[PBEsol+DMFT] Fe7ZrHf (space group Cm, monoclinic), 1/1 SL: computed E_gap = 0.00 eV
[revTPSS] PdV2 (space group P4/nmm, tetragonal): computed E_gap = 0.00 eV
[revTPSS] SrPtSnSiGe (space group P4mm), 1 + 1 superlattice: computed E_gap = 0.00 eV
[r2SCAN] oP10-CrB4: computed E_gap = 0.00 eV
[PBEsol] Al2PdNiMg4 (space group P-6m2, hexagonal), 1/1 SL: computed E_gap = 0.00 eV
[PBEsol] Ba2SbSnAs (space group P21/m, monoclinic): computed E_gap = 0.00 eV
[HSE06] In2Co (space group P4/mmm, tetragonal): computed E_gap = 0.00 eV
[HSE06] Ba2Sr2Pt2AuZn (space group P3m1), 4 + 4 superlattice: computed E_gap = 0.00 eV
[r2SCAN-L] AlGaSeS, freestanding sheet, parallel-stacked bilayer, Se on top of S: computed E_gap = 1.78 eV
[r2SCAN+D3(BJ)] ordered AgBr0.5I0.5, freestanding sheet, bilayer, parallel stacking, I above a hollow site: computed E_gap = 1.66 eV
[HSE06+D3(BJ)] VHfSe4 (space group P-3m1, trigonal), 1/1 SL (remark: doubtful): computed E_gap = 0.26 eV
[PBEsol] Pt2SrGeSi (space group P4/nmm, tetragonal): computed E_gap = 0.00 eV
[PBEsol+SOC] Cd2Zn4NiFe (space group P4/mmm, tetragonal): computed E_gap = 0.00 eV
[HSEsol] Ir7Ni2CoFe2 (space group Cmmm, orthorhombic), 1/1 SL: computed E_gap = 0.00 eV
[HSEsol] CoTiSi (space group Pnma, orthorhombic): computed E_gap = 0.00 eV
[HSE06] AgAuGeO2 (space group C2/c): computed E_gap = 1.71 eV